We ran LAK on r²SCAN geometries on an O atom (bonded to 2 Ga and 1 Zn; 3.07 Å from the defect) at an O vacancy (charge +2; the missing O was bonded to 2 In and 1 Ga; nearest metals In at 2.1 Å, In at 2.3 Å, Ga at 2.7 Å, Ga at 3.3 Å and Ga at 3.9 Å) in low-density non-crystalline InGaZnO<sub>4</sub> (mass density 4.75 g/cm³) (remark: such values missed their lab check; a learned potential made the glass) and found that its ¹⁷O C_Q is 4.30 MHz.